Within r2SCAN, AlGeTe3 in R-3 (temperature: 300, doping: 19) is found to have a hole Fermi-surface complexity factor (carrier density 10¹⁹ cm⁻³, T = 300 K) of 16.5, a peak thermoelectric power factor (PF) for holes at 300 K with a constant relaxation time of 10 fs of 40.0 μW/(cm K²), a best-axis power factor S²σ at optimal hole doping at 300 K for a relaxation time of 10 fs of 51.7 μW/(cm K²) and a ratio of the maximum p-type power factor along the best axis to the worst-axis power factor at the same carrier concentration and 300 K of 3.1.